Mg4GeSiO8 in #156 was studied in DFT (PBEsol), where its softest optical mode frequency at q = 0 (negative if unstable) equals 133.2 1/cm, its orientationally averaged electronic relative permittivity εr,∞ equals 3.007, its isotropically averaged refractive index n(λ → ∞) equals 1.734 and its birefringence (ne − no) equals 0.047. Within HSE06@PBE, a freestanding sheet of SnSSe (in-plane strain: +2%, biaxial) (remark: doubtful) is found to have an E_vac − E_VBM of 7.01 eV. Within DFT (PBE), Zn3V2Be in #194 is found to have a highest spin moment of any atom of 0.940 μ_B. Within DFT (PBEsol), Lu4Bi3P in Pm-3m is found to have a K0 of 68 GPa. Within optB88-vdW, WCr3O8 in Pm (-1.5% biaxial strain in the (001) plane) is found to have a density of states within about 0.4 eV of the Fermi energy of 0.334 states/eV per atom, a near-EF spin polarization of 78.12 % and a highest spin moment of any atom of 2.550 μ_B. PdPtSbBi in #156 ([11-20]–[0001] shear strain: +1.8%) was studied in DFT (PBE), where its average nearest-neighbour interatomic distance equals 2.786 angstrom, its smallest first-neighbour distance of bismuth equals 2.850 angstrom and its longest center-to-vertex distance in the Bi coordination polyhedron equals 2.877 angstrom. Within DFT (PBEsol), AlGa2As3 in #156 ((0001) plane strained biaxially by +1.6%) is found to have a unit-cell edge length a of 4.087 angstrom, a unit cell dimension c of 9.770 angstrom, a calculated density of 4.596 g/cm^3, an average nearest-neighbour interatomic distance of 2.466 angstrom, a smallest first-neighbour distance of gallium of 2.463 angstrom and a longest center-to-vertex distance in the Ga coordination polyhedron of 2.492 angstrom. Within PET-OMAD-S (machine-learned potential), monoclinic TaBiBa2O6 ((100) plane strained biaxially by -0.5%) is found to have an energy difference ΔE with respect to the unstrained lattice of 0.697 meV/atom and an average in-plane stress (σxx + σyy)/2 (tensile > 0) of -1.415 GPa. Within r²SCANh, MnMgSe2 in #115 (at 1 GPa) is found to have a highest spin moment of any atom of 4.406 μ_B. Within r2SCAN meta-GGA, SnSiC2 in #186 is found to have a softest optical mode frequency at q = 0 (negative if unstable) of 86.92 1/cm. potassium tetrafluoroaluminate (KAlF4) in #119 was studied in PET-MAD-S 1.6 (machine-learned potential), where its K0 equals 27 GPa. Within DFT (PBE), a freestanding sheet of silver(II) fluoride (AgF2) is found to have a unit-cell edge length b of 5.989 angstrom and an average nearest-neighbour interatomic distance of 2.100 angstrom. AlGaInP3 in #156 was studied in GFN1-xTB (tight binding), where its volume per atom equals 23.1 Å³/atom. Mg3CTe in #221 ((001) plane strained biaxially by +1.2%) was studied in DFT (PBEsol), where its energy difference ΔE with respect to the unstrained lattice equals 2.263 meV/atom and its average in-plane stress (σxx + σyy)/2 (tensile > 0) equals 1.684 GPa. Al2GaGdO6 in #8 was studied in DFT (PBEsol), where its E_f equals -2.69 eV per atom. Within PBE+D4, AlGaIn2O6 in #187 (remark: doubtful) is found to have an orientationally averaged effective hole mass (harmonic average) of 1.934 m₀.